First-principles data

| Crystal | Symmetry | Case | Theory | Enthalpy of formation [eV atom⁻¹] |
|---|---|---|---|---|
| orthorhombic AlMgLa3SrO8 | Amm2, #38 | - | r²SCAN | -3.46 |
| rhombohedral MgY2GeO6 | R3, #146 | - | r²SCAN | -3.09 |
| LiCd13Ti6Cl38 | P1 | - | r2SCAN+U+rVV10 | -1.49 |
| monoclinic Au2HgSeS | Cm, #8 | - | r2SCAN+rVV10 | -0.12 |
| trigonal PdFe2O6 | P312, #149 | - | r2SCAN+U | -0.98 |
| tetragonal In3Mn2Li3O8 | P-4m2, #115 | - | r2SCAN+U | -1.99 |
| hexagonal NbB3 | P63/mmc, #194 | - | r²SCAN | -0.44 |
| trigonal EuLaNaF6 | P3, #143 | - | r²SCAN | -4.04 |
| monoclinic CuBS2 | P21/c, #14 | - | PBE | -0.22 |
| tetragonal OsMgN2 | I-42d, #122 | ISPIN = 1 | r²SCAN | -0.09 |
| Tl2HfCl6 | P21/c | - | r2SCAN+rVV10 | -1.84 |
| monoclinic Ag2Cs2F11 | Cm, #8 | - | r²SCAN | -1.55 |
| PbSb2O6-type SrSb2O6 | P-31m, #162 | - | PBE | -1.86 |
| trigonal TaTiLaO6 | P312, #149 | - | r²SCAN | -3.46 |
| stannite-type ZnCu2SiS4 | - | - | r²SCAN | -0.68 |
| hexagonal V3CsSb4As | P6/mmm, #191 | - | r²SCAN | -0.35 |